Simulation summary

Compound; Space group; Method; Lowest empty 4f level in r2SCAN+U [eV]; Highest filled 4f level in r2SCAN+U [eV]
rhombohedral EuSiF6; R-3, #148; r2SCAN+U, with Eu²⁺ and U = 5 eV; 15.1; 4.1
orthorhombic Eu2CO3F2; Fmm2, #42; r2SCAN+U, with Eu²⁺ and U = 5 eV; 12.9; 2.1
EuZr(BO3)2; P63/m; r2SCAN+U, with Eu²⁺ and U = 5 eV; 13.2; 2.4
monoclinic EuSrNI; C2/m, #12; r2SCAN+U, with Eu²⁺ and U = 5 eV; 10.8; 0.4
monoclinic Eu2CaO3; C2/c, #15; r2SCAN+U, with Eu²⁺ and U = 5 eV; 12.7; 2.4